Formula	Space group	System	Method	Incompressibility [GPa]
Cu2 Li1 Y2	No. 127	-	PBEsol	59
O6 Rb2 Ru1 Sc1	No. 225	-	r2SCAN	140
Cd1 Mg2 Sc1	No. 139	-	PET-OMat-S (machine-learned potential)	47
La1 O4 Sr1 V1	No. 63	-	PBEsol	156
F6 Mn1 Sr1	No. 149	-	PBEsol	37
Cd2 Cl12 K1 Rb1 Sb2	No. 5	-	PET-OMat-S (machine-learned potential)	13
S1 Se2 Te1 Zn4	No. 25	-	Stillinger-Weber (force field)	83
Al8 Fe4 La1	No. 139	under 5 GPa	MACE-MPA-0 (machine-learned potential)	130
Ag2 F14 Ti2 Zn1	No. 12	-	SevenNet-l3i5 (machine-learned potential)	74
Pt3 Se2	No. 155	-	HSE06	129
Ti2In3	P4/m	-	HSE06	98
O4 Ti1 W1	No. 12	-	CHGNet 0.3.0 (machine-learned potential)	125
Ag2 Ti3	No. 139	-	HSE06	118
B2Al2P3Sb	Cm	-	r2SCAN	104
Pt2 Sc3 Zr1	No. 123	-	PBEsol	110
Ge5 Sn7	No. 8	-	PET-OMAD-S (machine-learned potential)	59
Co2 Ni2 Pd1	No. 12	-	EAM (force field)	163
Al1 As1 Ga2 N2	No. 156	-	PET-MAD-S 1.6 (machine-learned potential)	130
Ag5 Zn3	No. 10	-	PBEsol	114
As1 F6 Ir1	No. 148	-	r2SCAN	39
La1 Pt1 Rh1 Si2	No. 129	-	r2SCAN	153
Nb1 Si1	No. 65	-	PBEsol	178
Au1 Mg3 Rh4	No. 141	-	PET-MAD-S 1.6 (machine-learned potential)	145
Al4 O3 Te3	No. 8	-	MACE-MPA-0 (machine-learned potential)	49